Calculations on CsTlRuF6 in F-43m with r2SCAN yield a formation energy of -2.31 eV per atom.
Calculations on C2H4P4 in Cc (P = 3 GPa) with r²SCAN+D3(BJ) yield an electron effective mass m* of 0.53 m0.
With MACE-MPA-0 (machine-learned potential), we obtain for Y4PdAu2Zn in R-3m (in the unit cell of Y4PdCu2Zn) a G_Hill of 37.02 GPa, a Young's modulus (Voigt–Reuss–Hill average) of 98.30 GPa, an elastic constant C11 of 147.7 GPa, an elastic constant C12 of 72.85 GPa, an elastic constant C13 of 65.89 GPa and an elastic constant C33 of 151.3 GPa.
With PET-OMat-S (machine-learned potential), we obtain for IrAl5 in P4/mmm a formation energy of -0.30 eV per atom.
With PET-OMat-S (machine-learned potential), we obtain for ScRhSnAl4 in P4/mmm a min. optical phonon freq. at Γ (imag. as negative) of 106.6 cm^-1.
With LDA, we obtain for RbHgCO3F in P-6m2 (remark: doubtful: it includes the strain energy of another functional's geometry) a formation energy of -1.62 eV per atom.
With mBJ, we obtain for Cu2TiSe2Te in Imm2 (remark: doubtful) an electron effective mass m* of 1.26 m0.
Calculations on NbNiSi in Pnma with r2SCAN yield a cell volume per atom of 13.4 Å3/atom.
With r²SCAN+SOC, we obtain for La2Pd4Al3Si in P-4m2 (+2.4% biaxial strain in the (100) plane, other dimensions held) (remark: doubtful) a density of states within about 0.2 eV of the Fermi energy of 0.583 states/eV per atom.
Calculations on Ti2W2Co2NiPt in Cmmm (-1% biaxial strain in the (001) plane) with r2SCAN yield a density of states within about 0.2 eV of the Fermi energy of 0.893 states/eV per atom, an energy relative to the unstrained structure of 2.387 meV per atom and a mean biaxial stress (tension positive) of -2.814 GPa.
With HSE06, we obtain for ordered Si0.5Ge2.5N4 in Pm (+3.6% [001]/[010] shear strain) an average nearest-neighbor distance of 1.798 Å, a distance from germanium to the closest atom in its first coordination shell of 1.814 Å and a maximum first-shell Ge–neighbour separation r_max of 1.863 Å.
Calculations on ScInAlN3 in P3m1 (-2.4% uniaxial strain along [0001]) with r2SCAN yield an electron effective mass m* of 0.29 m0.